## ordered GaP0.75As0.25 (P3m1)
hybrid DFT (HSE06) results
calculated band gap Eg: 1.75 eV
observed: GaP0.75As0.25 (alloy, F-43m): band gap = 2.12 eV (300 K, indirect, single-crystal epitaxial film, optical measurement)

## NbW3 (P4/mmm)
PET-OMAD-S (machine-learned potential) results
second-order elastic constant C44: 97.22 GPa
Voigt-Reuss-Hill Poisson ratio ν_VRH: 0.332
longitudinal sound speed in the polycrystalline material: 4.833 km s⁻¹
polycrystalline transverse sound velocity: 2.426 km s⁻¹
Debye temperature derived from elastic moduli: 320.9 K

## Cd2Fe3Si (R-3m), +2.4% biaxial (0001) strain at constant perpendicular cell length
SevenNet-0 (machine-learned potential) results
lowest zone-center optical phonon frequency (negative if imaginary): 68.44 cm⁻¹

## HfCuSi2 (P4/nmm), -2.4% biaxial strain in the (001) plane
hybrid DFT (HSE06) results
atomic volume: 14.8 Å³/atom

## W2Co (Cmmm)
PET-OMat-S (machine-learned potential) results
lowest zone-center optical phonon frequency (negative if imaginary): 95.40 cm⁻¹

## ordered PbS0.25Se0.5Te0.25 (R3m)
DFT-PBEsol results
remark: doubtful
average high-frequency dielectric constant: 8.437
isotropically averaged refractive index n(λ → ∞): 2.905

## Ag2CuSn (P4/mmm)
r²SCAN+SOC results
atomic volume: 17.3 Å³/atom

## TiPtAl2 (P4/mmm)
DFT-PBEsol results
enthalpy of formation: -0.71 eV atom⁻¹